Simulation summary

When substitutional B on the Si site in HfSiO4 (hafnium orthosilicate) [No. 141] (charge 0, spin 1/2, about Cs symmetry, nucleus: O with 1 B at 1.45 Å and 2 Hf at 2.14 to 2.22 Å, 2.5 Å from the atom with the most spin, mean of 2 alike) is calculated with DD-PBE0 on HSE06 geometries, the ¹⁷O isotropic hyperfine coupling constant is -4.07 MHz, the uniaxial hyperfine constant b of the oxygen-17 nucleus (A∥ = a + 2b) is -7.26 MHz, the e²qQ/h for ¹⁷O is -4.06 MHz and the atomic spin population (Voronoi partitioning) is 0.039 electrons. When a Zn atom (neighbours O at 1.96, 1.99, 2.02 and 2.04 Å; nearest metal In at 2.99 Å; 2.67 Å from the defect) at interstitial H (charge +1; as a hydroxyl; nearest metals Zn at 2.4 Å, Zn at 2.5 Å, Zn at 2.7 Å, In at 3.1 Å and Ga at 3.4 Å) in low-density a-InGaZnO4 model with ρ = 5.53 g·cm⁻³ is calculated with r2SCAN ΔSCF (remark: not checked against measurements; a learned potential made the glass; includes a lasting rearrangement of the glass; without the cell's charged background, about 0.2 eV higher per unit of positive charge), the Zn 2p core-level binding energy shift relative to the Zn average in the defect-free film is 0.13 eV. When a threefold-coordinated As with a dangling bond (bonded to three Ga) near the HfO2/GaAs(110) interface (1.2 Å into the GaAs from interface 2, the lower (110) face of GaAs against HfO2, total charge +1, reaction: among the atoms of As-H + H on an anion, a step that breaks As-H and O-H and forms As-H and As-H) is calculated with HISS (remark: one path at one site in one model; a more direct path may be much lower; not checked against measurements), the barrier for the forward reaction is 1.77 eV. When an O atom (bonded to 4 In; 3.00 Å from the defect) at an O vacancy (charge 0; the missing O was bonded to 4 In; nearest metals In at 1.8 Å, In at 2.0 Å, In at 2.6 Å, In at 3.0 Å and In at 3.7 Å) in amorphous In2O3 is calculated with HSE06 on r2SCAN geometries (remark: such values missed their lab check; a learned potential made the glass; it may ionize in a larger cell), the NQCC C_Q for ¹⁷O is 4.04 MHz. When the loss of one Cl atom from adsorbed Al(CH3)2Cl to the Mo(110) surface, leaving Al(CH3)2* and Cl* is calculated with optB88-vdW//rev-vdW-DF2 (remark: the same calculation in rev-vdW-DF2 missed its lab check; it probably has a faster way to split), the activation energy (E_a) relative to the adsorbed reactant state is 0.01 eV and the saddle-point energy with respect to the gaseous reactant is -1.95 eV. We ran r2SCAN ΔSCF on r2SCAN+rVV10 geometries on a C atom (bonded to H, 2 C and Ru; one of 5 alike) of intact adsorbed RuCpEt(CO)2 on clean Ru(0001) (coverage = 0.99/nm2) (remark: its lab check passed, but had no case like this; at best metastable, as a reacted form is lower) and found that its C 1s binding energy (referenced to the Fermi level, calibrated to one measured line) is 284.57 eV. We ran r2SCAN + T-matrix and Boltzmann transport on substitutional S on the C site in 4H-carborundum (4H, C h-site, charge state 0, isotropic average) (remark: this method missed its lab check) and found that its phonon thermal conductivity at 300 K and a defect density of 1 × 10¹⁷ cm⁻³ is 428 W m⁻¹ K⁻¹, its 300 K lattice thermal conductivity at a defect density of 1E18 cm-3 is 422 W m⁻¹ K⁻¹, its lattice thermal conductivity at 300 K for a defect concentration of 1 × 10¹⁹ cm⁻³ is 377 W m⁻¹ K⁻¹, its phononic thermal conductivity at 300 K with 1 × 10²⁰ defects per cubic centimeter is 246 W m⁻¹ K⁻¹ and its phonon heat conductivity for 1 × 10²¹ defects per cubic centimeter at 300 K is 115 W m⁻¹ K⁻¹. When an Al vacancy in Al3Ni2 [No. 164] is calculated with RPBE (remark: the same calculation in r2SCAN missed its lab check on diffusion in compounds), the E_f,eff (300 °C, stoichiometric composition) is 2.59 eV. When S-for-Si substitution at the (111) twin boundary of MnP-structure NiSi (segregant areal density 2.63 nm^-2) is calculated with LAK + Landauer transport (remark: the same calculation in r2SCAN missed its lab check on pure metals' clean boundaries; may not be converged), the excess specific resistance relative to the clean boundary is 0.23 fΩ m², the specific resistance is 1.86 fΩ m², the ⟨R⟩, average electron reflection probability is 53.0 % and the Landauer–Büttiker conductance per unit area is 0.2850 ×10¹⁵ S/m². When the reaction CHOH* → CH* + OH* on Si/Ti-terminated Ti5Si3(0001) is calculated with optB88-vdW//rev-vdW-DF2 (remark: not checked against measurements; the program warned about an electronic state), the reaction energy with each species adsorbed separately is -2.43 eV. When the reaction N-H* + HfI4 → N-HfI3* + HI on beta-Si3N4 (0001) with 6.0 OH and 6.0 NH groups per nm² (surface cell area 1.50 nm², p = 10 Pa) is calculated with transition-state theory on optB88-vdW//r2SCAN+rVV10 (remark: r2SCAN+rVV10 missed its lab check on sticking probabilities; includes a surface proton's move; other bonds change too; the saddle may be that of another motion; the slab has a lower form; with estimated vibrations), the log10[k(250 °C)/s⁻¹] for the adsorbed precursor state reacting is -6.9. When a parallel bilayer of InSe in AbbA BccB stacking (under a vertical pressure of 0.5 GPa, sites lettered from the bottom, anions in capitals) is calculated with rev-vdW-DF2 (remark: not checked against measurements; sensitive to the choice of valence shells), the interlayer spacing d (between the facing atomic planes) is 2.917 Å.